Calculated properties

We ran B3LYP-D4/C-PCM on the third transition state in the aqueous cleavage of the Si-O bond of SiF3-OAl(OH)2(H2O) (a cluster model of a silicate of Al) by H3PO4 (3 further explicit waters, etchant at 1 mol/L, associative path; at this point: Si-O forms) and found that its Si–O(leaving group) distance is 1.783 Å, its unsigned wavenumber of the imaginary mode is 30 cm⁻¹, its incipient Si–O bond length is 3.290 Å and its attack angle relative to the bond to the leaving group is 71 degrees.
When the second transition state in the aqueous cleavage of the Si-O bond of Si(CH3)2(OH)-OSi(OH)3 (a cluster model of a low-k organosilicate) by HF with H3PO4 (3 further explicit waters, etchant at 1 mol/L, its parts already together, associative path; at this point: H transfer) is calculated with B3LYP-D4/C-PCM, the Si–O(leaving group) distance is 1.836 Å and the unsigned wavenumber of the imaginary mode is 604 cm⁻¹.
We ran B3LYP-D4/C-PCM on the first transition state in the aqueous cleavage of the Si-O bond of Si(OH)3-OB(OH)3⁻ (a cluster model of borosilicate glass) by F⁻ with NH4⁺ (3 further explicit waters, etchant at 1 mol/L, its parts already together, associative path; at this point: Si-F forms) and found that its Si–O(leaving group) distance is 1.622 Å, its unsigned wavenumber of the imaginary mode is 152 cm⁻¹, its incipient Si–F bond length is 2.085 Å and its attack angle relative to the bond to the leaving group is 87 degrees.
We ran B3LYP-D4/C-PCM on the third intermediate in the aqueous cleavage of the Si-O bond of Si(OSiH3)2F-OSiH3 (a cluster model of SiO2) by HF with H3O⁺ (3 further explicit waters, etchant at 1 mol/L, its parts already together, associative path; at this point: adduct) and found that its Si–O(leaving group) distance is 1.925 Å.
We ran B3LYP-D4/C-PCM on TS4 for the aqueous cleavage of the Si-O bond in the SiF₃-OSi(OH)₃ cluster model of SiO₂ by HF₂⁻ (4 further explicit waters, etchant at 1 mol/L, associative path; at this point: Si-O breaks) and found that its Si–O(leaving group) distance is 3.143 Å and its unsigned wavenumber of the imaginary mode is 40 cm⁻¹.
When the second transition state in the aqueous cleavage of the Si-O bond of Si(OSi(OH)3)F2-OSi(OH)3 (a cluster model of SiO2) by acid hydrolysis with H3O⁺ (3 further explicit waters, etchant at 1 mol/L, associative path; at this point: H transfer) is calculated with B3LYP-D4/C-PCM, the Si–O(leaving group) distance is 1.776 Å and the unsigned wavenumber of the imaginary mode is 286 cm⁻¹.
When transition state 2 along the aqueous HF₂⁻ pathway cleaving Si-O in Si(CH₃)(OH)₂-OSiH₃, a cluster representing a low-k organosilicate (4 further explicit waters, etchant at 1 mol/L, associative path; at this point: Si-O breaks and H transfer) is calculated with B3LYP-D4/C-PCM, the Si–O(leaving group) distance is 1.941 Å and the unsigned wavenumber of the imaginary mode is 617 cm⁻¹.
We ran B3LYP-D4/C-PCM on the second intermediate in the aqueous cleavage of the Si-O bond of Si(OH)3-OH by HF (6 further explicit waters, etchant at 1 mol/L, associative path; at this point: adduct) and found that its Si–O(leaving group) distance is 1.839 Å, its silicon–fluorine distance in the new bond is 1.714 Å and its angle between the newly formed bond and the leaving-group bond is 178 degrees.
When the intermediate of the aqueous Si(OSiH₃)(OH)₂-OSiH₃ + OH⁻ reaction (Si–O cleavage, SiO₂ cluster model) (no further explicit waters, etchant at 1 mol/L, associative path; at this point: adduct) is calculated with B3LYP-D4/C-PCM, the Si–O(leaving group) distance is 1.784 Å.
When the second transition state in the aqueous cleavage of the Si-O bond of Si(CH2OH)(OH)2-OSiH3 (a cluster model of a low-k film or a silane's monolayer) by acid hydrolysis with H3O⁺ (3 further explicit waters, etchant at 1 mol/L, associative path; at this point: Si-O breaks and H transfer) is calculated with B3LYP-D4/C-PCM, the Si–O(leaving group) distance is 2.028 Å and the unsigned wavenumber of the imaginary mode is 336 cm⁻¹.
When the first transition state in the aqueous cleavage of the Si-O bond of Si(OH)2-O in the ring Si(OH)2O(SiH2O) (a cluster model of strained SiO2) by H2F3⁻ (3 further explicit waters, etchant at 1 mol/L, associative path; at this point: Si-F forms) is calculated with B3LYP-D4/C-PCM, the Si–O(leaving group) distance is 1.714 Å, the unsigned wavenumber of the imaginary mode is 176 cm⁻¹, the incipient Si–F bond length is 2.410 Å and the attack angle relative to the bond to the leaving group is 165 degrees.
When the product complex of the gas-phase ligand exchange Rh(hfac)(CO)2 + SiH3N(CH3)2 → Rh(N(CH3)2)(CO)2 + SiH3OC(CF3)(CHC(CF3)(O)) (singlet; hfac: hexafluoroacetylacetonate) is calculated with ωB97X-D3(BJ), the r(Si–O) for the bond made in the reaction is 1.85 Å and the silicon-oxygen bond order from Mayer analysis for the bond that the reaction forms is 1.15.
We ran B3LYP-D4/C-PCM on the first intermediate in the aqueous cleavage of the Si-O bond of Si(OH)3-OC(O)CH3 (a cluster model of deposited SiO2) by water (helped by H3PO4) (3 further explicit waters, etchant at 1 mol/L, associative path; at this point: adduct) and found that its Si–O(leaving group) distance is 1.814 Å.
We ran B3LYP-D4/C-PCM on the second intermediate species formed as H₃PO₄ splits the silicon–oxygen bond of SiF₃-OSi(OH)₃ (a cluster mimicking SiO₂) in aqueous solution (4 further explicit waters, etchant at 1 mol/L, associative path; at this point: adduct) and found that its Si–O(leaving group) distance is 1.715 Å.
We ran B3LYP-D4/C-PCM on the second intermediate in the aqueous cleavage of the Si-O bond of Si(CH3)(OH)2-OSi(OH)3 (a cluster model of a low-k organosilicate) by H2F3⁻ (3 further explicit waters, etchant at 1 mol/L, associative path; at this point: adduct) and found that its Si–O(leaving group) distance is 1.974 Å, its silicon–fluorine distance in the new bond is 1.711 Å and its angle between the newly formed bond and the leaving-group bond is 173 degrees.
When the second intermediate in the aqueous cleavage of the Si-O bond of Si(OSiH3)2(OH)-OH (a cluster model of SiO2) by HF with H3PO4 (3 further explicit waters, etchant at 1 mol/L, its parts already together, associative path; at this point: adduct) is calculated with B3LYP-D4/C-PCM, the Si–O(leaving group) distance is 1.759 Å, the silicon–fluorine distance in the new bond is 1.699 Å and the angle between the newly formed bond and the leaving-group bond is 86 degrees.
When an intermediate of the gas-phase ligand exchange Ni(acac)2 + SiH3N(CH3)2 → Ni(N(CH3)2)(acac) + SiH3OC(CH3)(CHC(CH3)(O)) (triplet, with both the old and the new bonds; acac: acetylacetonate) is calculated with ωB97X-D3(BJ), the r(Si–O) for the bond made in the reaction is 1.86 Å and the silicon-oxygen bond order from Mayer analysis for the bond that the reaction forms is 1.06.
When the intermediate in the aqueous cleavage of the Si-O bond of SiH(CH3)2-OSiH3 (a cluster model of a silylated oxide or low-k film) by acid hydrolysis with H3O⁺ (3 further explicit waters, etchant at 1 mol/L, associative path; at this point: adduct) is calculated with B3LYP-D4/C-PCM, the Si–O(leaving group) distance is 2.012 Å.
We ran B3LYP-D4/C-PCM on the second transition state in the aqueous cleavage of the Si-O bond of SiH(SiH3)2-OH (a cluster model of silicon) by acid hydrolysis with H3O⁺ (3 further explicit waters, etchant at 1 mol/L, associative path; at this point: Si-O breaks and H transfer) and found that its Si–O(leaving group) distance is 2.383 Å and its unsigned wavenumber of the imaginary mode is 370 cm⁻¹.
When the second intermediate in the aqueous cleavage of the Si-O bond of SiF3-OAl(OH)2(H2O) (a cluster model of a silicate of Al) by HF2⁻ (3 further explicit waters, etchant at 1 mol/L, associative path; at this point: adduct) is calculated with B3LYP-D4/C-PCM, the Si–O(leaving group) distance is 1.695 Å.
When the first activated complex formed when an aqueous HF₂⁻ ion breaks the silicon–oxygen bond of the SiO₂ model compound Si(OH)₂F-OSiH₃ (6 further explicit waters, etchant at 1 mol/L, associative path; at this point: Si-F forms) is calculated with B3LYP-D4/C-PCM, the Si–O(leaving group) distance is 1.625 Å, the unsigned wavenumber of the imaginary mode is 178 cm⁻¹, the incipient Si–F bond length is 2.292 Å and the attack angle relative to the bond to the leaving group is 82 degrees.
We ran B3LYP-D4/C-PCM on the third transition state of the Si-O bond rupture mechanism in the wet etching of SiO₂ by aqueous OH⁻ (cluster model SiF₃-OSiH₃) (6 further explicit waters, etchant at 1 mol/L, associative path; at this point: 2 H transfers) and found that its Si–O(leaving group) distance is 1.783 Å and its unsigned wavenumber of the imaginary mode is 744 cm⁻¹.
We ran B3LYP-D4/C-PCM on the fourth transition state in the aqueous cleavage of the Si-O bond of SiF3-OGa(OH)2(H2O) (a cluster model of a silicate of Ga) by HF2⁻ (3 further explicit waters, etchant at 1 mol/L, associative path; at this point: 3 H transfers) and found that its Si–O(leaving group) distance is 1.995 Å and its unsigned wavenumber of the imaginary mode is 450 cm⁻¹.
When the second intermediate in the aqueous cleavage of the Si-O bond of Si(NH2)3-OSiH3 (a cluster model of silicon oxynitride) by H3PO4 with H3O⁺ (3 further explicit waters, etchant at 1 mol/L, its parts already together, associative path; at this point: adduct) is calculated with B3LYP-D4/C-PCM, the Si–O(leaving group) distance is 1.613 Å.